Computed values

Calculations on Mg3ZnSi4O12 (C2) with DFT-HSE06 (remark: doubtful: it includes the strain energy of another functional's geometry) yield a mixing energy relative to ZnSiO₃ and MgSiO₃ in the Ibam structure of -1.827 meV/atom.
With HSE12s, we obtain for ordered Mg₀.₅Zn₀.₅SiO₃ (I222, orthorhombic) (remark: doubtful: it includes the strain energy of another functional's geometry) a mixing energy relative to ZnSiO₃ and MgSiO₃ in the Ibam structure of -3.611 meV/atom.